DFT results

* ordered Ta0.5Nb0.5C (space group P-6m2, No. 187), on the lattice of TaNbN2: DFT-PBEsol (remark: without LO-TO splitting) highest phonon wavenumber at q = 0 (without LO–TO splitting) 744 cm^-1